At the r²SCAN on HSE06 geometries level, W_Ga in β-Ga2O3 (C2/m) (charge +1, spin 1, on the Ga site with 6 O at a mean 2.00 Å, about C1 symmetry, nucleus: Ga with 4 O at 1.83 to 1.85 Å, 3.38 Å from the atom with the most spin) shows a ⁶⁹Ga nuclear quadrupole coupling eQV_zz/h of 15.2 MHz and a Voronoi atomic spin population ρ of 0.007 electrons.
According to HSE06, the Mg_Ga–Mn_Ga center in GaN (charge -1, spin 2, about Cs symmetry, nucleus: Ga with 4 N at 1.95 to 1.96 Å, 3.17 Å from the atom with the most spin, mean of 2 alike) has a ⁶⁹Ga nuclear quadrupole coupling eQV_zz/h of 2.32 MHz, a quadrupole asymmetry parameter of 0.34, a Voronoi atomic spin population ρ of 0.003 electrons, a Ns↑ − Ns↓ in the atom's PAW sphere of 0.002 electrons and an integrated p spin density inside the atomic PAW sphere of 0.001 electrons.